Relaxed structures from a DFT study of interstitial O near the interface of Hf0.5Zr0.5O2/SiO2 on Si(001)

They can include metastable forms and reference structures, such as a clean host or a free molecule. Learned potentials proposed many of the starting structures, and made any amorphous part.

A periodic cell (H8Hf34O261Si244Zr32, charge -2), relaxed in HSE06:
579
Lattice="10.8885 10.8885 0 -10.8885 10.8885 0 1.0861 -0.355 38.0228" pbc="T T T"
O -2.551 8.108 0.238
O -8.018 13.606 0.188
O 2.868 13.606 0.186
O -2.553 18.993 0.243
Si -1.411 9.263 0.26
Si -6.845 14.734 0.295
Si 4.039 14.737 0.298
Si -1.414 20.149 0.272
Si 1.61 1.718 0.433
Si 2.021 7.048 0.368
Si -6.764 9.385 0.439
Si 4.125 9.386 0.437
Si 1.605 12.609 0.427
Si 2.019 17.937 0.373
Si -3.671 6.968 0.509
Si -3.674 17.853 0.508
Si -1.696 3.565 0.632
Si -3.371 12.678 0.577
Si 7.514 12.678 0.587
Si -1.696 14.456 0.625
Si 0.261 8.144 1.544
Si -8.041 10.936 1.634
Si 2.844 10.938 1.63
Si 0.26 19.032 1.551
Si 3.038 5.457 1.721
Si -2.39 10.9 1.715
Si 8.496 10.9 1.724
Si -5.2 13.666 1.667
Si 5.685 13.67 1.671
Si 3.036 16.347 1.725
Si -2.562 5.379 1.812
Si -5.237 8.188 1.76
Si 5.651 8.188 1.76
Si -2.564 16.266 1.812
Si 0.116 2.754 1.869
Si 0.114 13.644 1.864
Si -1.081 6.79 2.998
Si -9.343 9.525 3.004
Si 1.544 9.525 3.001
Si -6.598 12.262 2.985
Si 4.287 12.262 2.985
Si -1.084 17.676 2.999
Si 1.577 4.153 3.073
Si -6.533 6.794 3.131
Si 4.354 6.793 3.131
Si -3.834 9.567 3.051
Si 7.05 9.565 3.056
Si 1.574 15.04 3.073
Si -1.09 1.284 3.201
Si -3.949 4.103 3.168
Si -1.092 12.172 3.196
Si -3.948 14.988 3.167
Si -2.524 2.702 4.441
Si 0.231 5.484 4.443
Si -7.959 8.184 4.39
Si -2.463 8.159 4.371
Si 2.927 8.184 4.389
Si -5.238 10.91 4.386
Si 5.646 10.911 4.389
Si -7.942 13.623 4.381
Si -2.523 13.588 4.441
Si 2.944 13.622 4.381
Si 0.229 16.37 4.443
Si -2.464 19.045 4.373
Si -5.231 5.463 4.541
Si -10.614 10.828 4.499
Si 0.273 10.828 4.496
Si -5.231 16.349 4.54
Si -1.137 4.086 5.773
Si 4.269 4.074 5.807
Si -3.812 6.83 5.803
Si 1.586 6.838 5.783
Si -6.582 9.537 5.76
Si -1.133 9.489 5.797
Si 4.302 9.536 5.762
Si -3.888 12.243 5.784
Si 6.999 12.245 5.783
Si -9.263 12.252 5.787
Si 1.622 12.252 5.787
Si -1.138 14.97 5.773
Si 4.269 14.963 5.804
Si -3.813 17.715 5.804
Si 1.587 17.725 5.779
Si -1.132 20.376 5.797
Si 0.233 2.721 7.129
Si 2.928 5.465 7.137
Si -5.206 8.186 7.137
Si 5.681 8.184 7.136
Si -2.505 10.877 7.115
Si 8.383 10.878 7.111
Si -5.232 13.609 7.141
Si 0.232 13.608 7.132
Si 5.656 13.613 7.14
Si 2.928 16.354 7.136
Si -2.477 5.443 7.162
Si 0.225 8.151 7.167
Si -7.914 10.899 7.158
Si 2.969 10.9 7.16
Si -2.477 16.327 7.163
Si 0.228 19.036 7.164
Si -1.15 1.353 8.469
Si -3.868 4.077 8.495
Si 1.58 4.105 8.49
Si -6.571 6.803 8.486
Si -1.125 6.798 8.537
Si 4.316 6.802 8.489
Si -9.291 9.517 8.491
Si -3.839 9.538 8.503
Si 1.591 9.522 8.498
Si 7.048 9.539 8.498
Si -1.152 12.241 8.475
Si -6.553 12.257 8.525
Si 4.332 12.262 8.521
Si -3.867 14.959 8.496
Si 1.579 14.996 8.488
Si -1.121 17.683 8.532
Si 2.974 2.775 9.836
Si 0.19 10.861 9.83
Si 11.083 10.856 9.815
Si 8.371 13.589 9.847
Si 2.974 13.67 9.834
Si -5.217 5.444 9.858
Si 0.229 5.432 9.884
Si 5.67 5.434 9.856
Si -7.912 8.171 9.856
Si -2.499 8.169 9.881
Si 2.975 8.175 9.854
Si 8.39 8.165 9.868
Si -5.171 10.903 9.872
Si 5.716 10.909 9.863
Si -2.519 13.585 9.856
Si 0.23 16.319 9.887
Si 1.585 1.361 11.063
Si 1.582 12.266 11.067
Si -1.182 4.071 11.195
Si -3.876 6.807 11.222
Si 1.61 6.809 11.209
Si 7.014 6.803 11.208
Si -6.504 9.518 11.198
Si 4.38 9.531 11.19
Si 9.735 9.525 11.246
Si -1.184 14.963 11.199
Si 1.61 17.699 11.214
Si 4.341 4.093 11.268
Si -1.158 9.528 11.268
Si -3.837 12.235 11.291
Si 7.049 12.245 11.279
Si 4.339 14.994 11.265
Si 0.197 2.633 12.422
Si -7.897 10.957 12.393
Si 2.995 10.979 12.389
Si 0.197 13.535 12.435
Si -2.529 5.449 12.576
Si 2.99 5.507 12.597
Si -5.176 8.171 12.642
Si 0.252 8.16 12.573
Si 5.711 8.171 12.613
Si -2.537 16.338 12.575
Si 2.993 16.402 12.607
Si 0.24 19.049 12.569
Si -2.533 10.837 12.703
Si 8.362 10.838 12.669
Si -5.19 13.606 12.661
Si 5.706 13.629 12.65
Si 1.567 4.013 13.685
Si -9.197 9.588 13.732
Si 1.703 9.601 13.725
Si 1.554 14.932 13.703
Si -1.118 6.789 13.92
Si -6.584 12.176 13.922
Si -1.077 12.2 13.928
Si 4.304 12.221 13.912
Si 9.803 12.191 13.912
Si -1.141 17.695 13.921
Si 4.284 6.918 14.029
Si -3.862 15 14.034
Si 7.029 15.014 14.04
Si -6.608 6.917 14.057
Si 7.046 9.469 14.115
Si -3.845 9.46 14.166
Si 0.085 5.14 15.046
Si 0.575 0.16 15.148
Si 2.648 2.49 15.061
Si 2.647 13.418 15.071
Si 0.065 16.065 15.063
Si -2.15 2.94 15.178
Si -7.595 8.767 15.221
Si 3.363 8.812 15.169
Si -5.763 10.383 15.235
Si 5.164 10.426 15.18
Si 0.599 11.063 15.15
Si -2.144 13.842 15.193
Si 5.859 5.761 15.32
Si -5.014 5.776 15.351
Si -2.584 7.818 15.473
Si 8.257 7.838 15.453
O 1.574 1.374 15.571
O -1.005 4.034 15.628
O 1.594 12.28 15.573
O -1.026 14.963 15.643
O 7.073 6.763 15.741
O -3.781 6.758 15.769
H 0.922 5.754 16.096
H 0.848 16.693 16.147
O 3.074 3.281 16.406
O 3.048 14.224 16.416
O 0.387 10.236 16.546
O -2.689 13.077 16.52
O 8.169 13.067 16.503
O 0.326 21.117 16.539
H -5.49 10.826 16.63
H 5.434 10.832 16.587
O 5.108 5.43 16.722
O 2.665 8.773 16.668
O 2.496 19.533 16.672
O 5.128 16.353 16.76
O -1.86 8.047 16.932
O -1.976 18.997 16.932
Si 1.397 9.374 17.504
Si 1.29 20.238 17.532
O -0.748 5.814 17.812
O -4.373 14.496 17.837
O 6.501 14.503 17.846
Si 2.613 3.331 17.961
O 0.544 8.118 18.033
Si -3.018 13.626 18.016
Si 7.841 13.611 17.997
Si 2.582 14.292 17.971
O -0.868 16.817 17.966
O 1.091 3.916 18.077
Si 5.327 4.66 18.126
Si -0.899 7.4 18.094
O 1.076 14.925 18.086
Si 5.331 15.573 18.162
Si -1.113 18.403 18.192
O 0.333 19.124 18.195
O -1.671 3.452 18.482
O -1.648 14.382 18.485
O 3.852 4.168 18.615
Si -0.368 4.446 18.608
O -8.231 12.745 18.574
O 2.601 12.806 18.571
O 3.844 15.092 18.631
O -8.933 10.248 18.685
O 1.957 10.271 18.72
Si -0.39 15.419 18.657
O -3.467 12.44 18.971
O 7.372 12.439 18.973
O 5.932 5.585 19.301
O -4.934 5.578 19.351
Si -8.865 11.626 19.545
Si 2.008 11.673 19.549
O -1.464 7.546 19.589
O -1.902 18.647 19.605
O 0.505 1.215 19.886
O 0.484 12.128 19.89
O 6.574 10.124 19.974
O -0.219 4.762 20.166
O -4.341 10.257 20.167
O -0.187 15.686 20.221
Si 7.458 11.468 20.26
O 9.05 11.155 20.395
Si -3.489 11.631 20.379
O -1.898 11.327 20.598
Si -4.519 16.144 20.833
Si -4.655 5.327 20.929
O -8.034 11.485 20.893
O 2.878 11.555 20.891
Si -0.578 1.016 21.049
Si -0.549 11.988 21.11
O -3.068 15.512 21.102
Si -1.475 7.836 21.179
Si -1.691 18.933 21.204
Hf 5.975 8.851 21.342
O -3.126 4.936 21.352
O 6.362 6.738 21.507
O 5.232 15.031 21.462
O -5.627 15.147 21.481
O -0.463 19.842 21.488
O -3.023 8.002 21.565
O -0.592 9.056 21.61
O -4.049 12.475 21.623
O 3.206 5.817 21.701
O -4.946 6.675 21.733
Hf -4.744 9.08 21.679
O 7.033 12.14 21.652
O -0.927 2.429 21.831
O 3.278 16.744 21.758
Zr -1.137 4.477 21.85
O 4.123 8.283 21.891
O -0.81 13.396 21.935
Zr -1.174 15.43 21.865
O 7.869 8.651 22.02
O -6.714 8.433 22.141
O -1.577 17.547 22.091
O 2.87 3.189 22.2
Si 3.868 4.435 22.241
O 1.528 7.78 22.153
O 2.809 14.126 22.233
O 1.603 18.65 22.217
O -1.207 6.594 22.254
Si 3.873 15.327 22.27
Si 2.985 7.252 22.397
O 0.141 11.248 22.377
O 10.873 11.164 22.373
Si 3.082 18.18 22.474
O 5.408 10.302 22.623
O -5.96 10.663 22.737
Hf -7.683 11.936 22.792
Hf 3.095 12 22.815
O -3.539 10.064 22.882
O 0.403 4.718 23.146
Zr 0.645 9.303 23.14
Zr -3.317 6.566 23.188
O 0.384 15.753 23.208
Zr 0.646 20.134 23.15
O 2.564 10.034 23.297
Zr 7.57 6.697 23.37
O -8.461 10.054 23.413
Hf -4.286 11.749 23.496
Hf 6.561 11.791 23.567
O 4.857 12.858 23.613
O 1.546 1.846 23.712
O -6.083 12.98 23.748
O 1.575 12.778 23.794
O 3.807 4.696 23.887
O -2.029 4.827 23.93
O -4.434 5.019 23.926
O 3.84 15.532 23.928
O -4.441 15.976 23.882
Hf -0.463 1.577 23.965
Hf -0.474 12.502 23.998
O 8.381 12.89 24.021
O -2.461 12.982 24.024
O -2.056 15.834 23.963
O 3.305 7.286 24.068
O -4.977 7.666 24.124
O 5.847 7.666 24.076
Hf 1.861 3.811 24.212
Zr -6.557 9.303 24.236
Zr 4.398 9.259 24.171
Hf 1.836 14.787 24.244
O 3.325 18.132 24.161
Zr -0.485 6.079 24.65
O -2.233 7.403 24.736
O 0.545 7.905 24.688
O 0.543 18.743 24.73
O -0.24 10.696 24.797
O 10.587 10.692 24.823
Zr -0.488 16.949 24.811
O -2.197 18.383 24.849
O 6.212 10.212 24.943
Hf 5.01 5.982 25.039
Hf 5.06 16.913 25.043
O -4.935 10.227 25.113
O 3.684 11.256 25.124
Zr -3.419 14.532 25.058
Zr 7.512 14.535 25.083
O -7.339 11.286 25.209
O 0.096 3.088 25.311
O 0.091 14.016 25.326
O 1.35 5.541 25.419
O 1.354 16.401 25.543
O -4.284 12.608 25.581
O 6.556 12.617 25.567
Zr -6.355 13.107 25.748
Zr 4.524 13.157 25.77
O 2.679 3.054 25.961
Hf 2.092 7.354 26.036
O 2.686 13.94 25.969
O 5.58 14.948 26.034
O -5.328 14.974 26.006
O 3.665 8.808 26.071
Hf 2.119 18.251 26.086
O -7.263 8.814 26.151
O -4.221 6.319 26.416
O 6.655 6.343 26.396
O -2.299 9.783 26.491
O -1.108 6.06 26.573
O 3.708 6.091 26.56
O 8.593 9.787 26.607
O 3.748 16.978 26.586
Hf -2.611 7.617 26.732
O -1.144 16.925 26.684
Hf -0.405 10.454 26.822
Zr -4.106 10.678 26.812
Zr 6.805 10.686 26.812
Hf 8.268 7.622 26.856
O 1.249 9.166 26.924
Hf 10.505 10.493 26.855
O 1.434 11.706 26.943
O 1.41 0.821 27.009
O -2.912 3.785 26.992
Zr -7.893 10.533 27.008
Zr 2.997 10.518 26.953
O -2.929 14.682 26.968
O 1.209 20.045 26.969
O -0.989 1.517 27.141
O -0.979 12.381 27.121
Hf 0.899 2.76 27.184
Hf 0.902 13.643 27.215
O -6.176 11.804 27.436
O 4.686 11.834 27.399
O 6.49 8.853 27.637
O -4.334 8.827 27.659
Zr -4.43 15.845 27.935
Zr -4.408 4.959 27.956
O -0.934 7.994 28.018
O 1.805 6.872 28.083
O 1.867 17.797 28.134
O -0.974 18.828 28.143
O 7.247 12.076 28.24
O -0.514 3.97 28.255
O -3.641 12.063 28.276
O -0.531 14.838 28.28
O 2.215 3.784 28.4
Hf -2.056 13.425 28.438
O 2.214 14.698 28.401
Zr 3.308 5.501 28.539
Hf 8.86 13.446 28.476
O -6.013 14.596 28.538
O -2.848 6.192 28.58
O 4.879 14.586 28.55
Zr 3.336 16.406 28.551
O -2.91 17.089 28.621
Hf -0.921 5.936 28.704
Hf -0.976 16.781 28.83
O -5.698 6.432 28.937
O 5.15 6.443 28.911
O 2.752 9.713 28.94
O -0.303 10.37 28.934
Zr 0.792 8.562 29.026
O -8.172 9.721 29.005
O 10.566 10.359 28.96
Zr 0.78 19.433 29.065
Zr -5.318 12.801 29.25
Zr 5.581 12.81 29.264
O 0.86 1.909 29.502
Hf -5.103 8.354 29.461
Hf 5.747 8.358 29.458
O 0.903 12.786 29.455
O -3.623 14.39 29.483
O 7.264 14.379 29.499
O -5.506 10.47 29.717
O 5.367 10.48 29.707
O -7.181 12.404 29.979
O 3.713 12.408 29.977
O 0.108 7 30.17
O 0.144 17.839 30.218
Hf 2.333 2.982 30.28
O -1.659 12.794 30.34
Hf 2.351 13.884 30.275
O 2.852 5.134 30.443
O 9.198 12.761 30.363
O -3.514 8.216 30.486
O 7.347 8.241 30.473
O 2.89 16.011 30.46
Hf -7.288 10.372 30.606
Hf 3.572 10.378 30.582
Zr -0.028 11.411 30.647
Zr 10.847 11.395 30.674
O -1.362 4.625 30.864
O -1.368 15.563 30.857
O -6.465 8.491 31.001
O 4.399 8.499 30.986
O 0.896 9.391 30.958
O 0.844 20.264 30.993
O -5.056 13.4 31.338
O 5.827 13.403 31.346
Zr -2.994 14.153 31.466
Zr 7.902 14.153 31.486
O 1.953 0.855 31.707
O 1.954 11.761 31.698
O 1.046 14.598 31.732
O 1.061 3.698 31.769
Si -3.185 8.441 32.041
Si 7.693 8.451 32.029
O 3.507 3.414 32.139
Si -0.315 4.499 32.063
Si -0.319 15.399 32.058
O -3.815 4.964 32.195
Hf 0.257 7.883 32.191
O 3.49 14.287 32.16
O -3.817 15.851 32.19
Hf 0.247 18.76 32.22
O 2.387 7.239 32.342
O -1.724 7.899 32.321
O -1.74 18.778 32.304
O -3.437 9.991 32.408
O 7.451 9.998 32.409
O -1.019 11.025 32.371
O 9.867 11.039 32.411
O 2.386 18.123 32.353
Zr 2.5 5.207 32.533
Zr 2.497 16.094 32.539
Si -6.071 13.51 32.602
Si 4.815 13.508 32.612
O 0.331 5.838 32.681
O -3.082 12.634 32.735
O 0.328 16.714 32.72
O -7.661 9.861 32.805
O 3.217 9.866 32.789
O 7.795 12.642 32.766
O -4.375 7.63 32.886
O 6.501 7.635 32.869
Hf -6.828 7.974 33.029
Hf 4.054 7.982 33.026
Si -2.488 11.169 33.011
Si 8.392 11.176 33.032
O -6.644 12.044 33.014
O 4.249 12.04 33.025
O 4.738 5.987 33.056
Si -8.144 11.379 33.088
Si 2.745 11.386 33.081
O 4.743 16.872 33.066
O -1.081 3.604 33.216
Si -4.502 5.978 33.205
Si 6.382 5.983 33.196
O -1.09 14.489 33.194
O -5.471 14.222 33.947
O 0.309 8.712 34.013
O 5.416 14.225 33.953
O 0.298 19.607 34.029
O 1.928 0.792 34.418
O 1.924 11.687 34.409
O 2.429 5.245 34.503
O 2.436 16.13 34.51
O -3.689 5.86 34.62
O -2.63 10.98 34.639
O -3.695 16.762 34.613
O 8.238 10.974 34.656
Si -0.89 14.34 34.837
Si -0.884 3.448 34.855
O 3.42 7.661 34.906
O 3.421 18.547 34.914
O 0.635 2.89 35.228
O 0.629 13.783 35.212
O -1.248 4.913 35.427
O -1.614 7.468 35.36
Si -0.121 8.148 35.443
O -2.077 13.407 35.378
O 8.818 13.4 35.394
O -1.255 15.806 35.406
O -1.618 18.36 35.368
O 3.49 2.544 35.461
Si 2.456 6.497 35.519
Si 1.961 12.845 35.545
O 3.485 13.437 35.46
Si -5.776 13.695 35.466
Si 5.108 13.702 35.472
Si 2.458 17.384 35.524
Si -0.124 19.036 35.458
Si 1.966 1.951 35.552
Si -2.393 6.069 35.579
O -4.679 12.484 35.621
O 6.206 12.493 35.636
Si -2.399 16.96 35.575
Si -3.069 12.151 35.652
Si 7.813 12.153 35.666
O 0.954 7.013 35.849
O 0.953 17.898 35.851
O -0.083 9.232 36.694
O -5.447 14.692 36.722
O 5.433 14.703 36.726
O -0.081 20.119 36.708
O 1.892 1.246 37.016
O 2.896 5.921 36.983
O 1.885 12.141 37.009
O 2.891 16.808 36.99
O -3.019 6.014 37.082
O -3.019 16.898 37.08
O -2.738 11.688 37.159
O 8.143 11.686 37.172
H -0.123 3.644 37.333
H -5.03 9.603 37.254
H 5.86 9.604 37.253
H -0.124 14.539 37.327
O -6.764 7.901 37.998
O 4.127 7.901 37.995
